When adsorbed TiNCl₂ on N/Ti-terminated TiN(100) is calculated with r²SCAN+rVV10//rev-vdW-DF2 (remark: the same calculation in rev-vdW-DF2 missed its lab check), the formation energy (against Ti(s), HCl(g), NH3(g) and H2(g)) is -5.07 eV. When the gas-phase reaction Zn(iBu)Cl → ZnCl + iBu is calculated with a collision-limit estimate on PBE0-D3(BJ) (remark: not checked against measurements), the log10 of an upper bound on the high-pressure rate constant in s⁻¹ (200 °C) is -12.5, the log10 of an upper bound on the high-pressure rate constant in s⁻¹ (300 °C) is -7.0 and the log10 of an upper bound on the high-pressure rate constant in s⁻¹ (400 °C) is -3.1. When H2 adsorbed on Al-terminated θ-CuAl2(001) precovered with 2.7 (Cp) per nm² (1.83 nm² cell) is calculated with rev-vdW-DF2 (remark: this method missed its lab check on clean surfaces; the clean surface's cell may differ in width), the change in adsorption energy from the clean surface (positive if weaker) is -0.03 eV. We ran r²SCAN with semicore states on an O atom (bonded to 4 In at 2.11 to 2.32 Å) in In-Ga-Zn oxide (amorphous, 4:1:1 metal atomic ratio) (non-defective cell, melt-quench realization 1) (remark: such values missed their lab check; a learned potential made the glass) and found that its quadrupole coupling C_Q of ¹⁷O is 2.58 MHz. When CH₃N(C)CH₂ on Ni-terminated δ-Ni₂Si(100), axes b < a < c is calculated with r²SCAN+rVV10//rev-vdW-DF2 (remark: the same calculation in rev-vdW-DF2 missed its lab check), the formation energy (against CH4(g), NH3(g) and H2(g)) is 4.31 eV. We ran HSE06 ΔSCF on r²SCAN+rVV10 geometries on a surface Si atom (bonded to 3 O, and to Si of the adsorbate; 3.4 Å below the adsorbate-free surface's top heavy atom) beside reacted SiH2 (inserted into a surface Si-O bond) on amorphous SiO₂ bearing 4.1 OH groups per square nanometer (surface concentration Γ = 0.69 nm⁻²) (remark: its lab check passed, but had no case like this; one small patch, and a learned potential made the glass; the surface is metastable, as it has a lower form; other products may be lower) and found that its core-level Si 2p3/2 binding energy (from the vacuum level of the adsorbate-free surface, calibrated to one measured line) is 108.11 eV and its core-level Si 2p3/2 binding-energy shift (relative to the substrate's own line) is -0.81 eV. We ran HSE06 hybrid DFT on L21 Ni₂TiGa (r2SCAN-optimized geometry) (remark: the lattice has imaginary phonons at 295 K in one or more functionals) and found that its mean Fermi velocity is 4.25 ×10⁵ m/s. When the gas-phase reaction Ru(C6H6)(cod) → Ru(C6H6) + cod (cod: 1,5-cyclooctadiene) is calculated with r²SCAN-D4//PBE0-D3(BJ) (remark: not checked against measurements), the bond dissociation enthalpy at 298 K is 373.6 kJ/mol.